Computed values

Crystal; Space group; Case; Functional; Result
Sn4Si4CGe7; No. 6; neutral point defect V_Si (site 3 of 4), supercell of 32 atoms; HSE06; N(E) within ~0.4 eV of E_F 0.174 states/eV per atom
Pd9ZrCa2; No. 123; neutral point defect Pd_i, supercell of 24 atoms; LDA; N(E) within ~0.4 eV of E_F 0.658 states/eV per atom
Ti2Ir2Co2ZnAl; P-4m2; neutral Zn-on-Al antisite, 32-atom cell; r2SCAN; "N(E) within ~0.4 eV of E_F 0.342 states/eV per atom; spin polarization near E_F 48.34 %; total magnetization of the cell 3.517 μ_B; maximum site-projected spin moment 1.041 μ_B"
La2Sb; No. 129; neutral point defect V_Sb, supercell of 24 atoms; LDA; N(E) within ~0.4 eV of E_F 1.419 states/eV per atom
AlRuMo; No. 107; -; r²SCAN+SOC; N(E) within ~0.4 eV of E_F 0.479 states/eV per atom
NiCu2AsS4; No. 121; point defect Cd_Ni, 1 of 4 replaced; vdW-DF3-opt2; N(E) within ~0.4 eV of E_F 0.459 states/eV per atom
TaTi2; No. 11; point defect Ag_Ti (site 1 of 8), 1 of 32 replaced; r²SCAN+SOC; N(E) within ~0.4 eV of E_F 1.355 states/eV per atom
In3Zr2Sc; No. 65; point defect Ta_Sc, 1 of 6 replaced; r2SCAN; N(E) within ~0.4 eV of E_F 0.674 states/eV per atom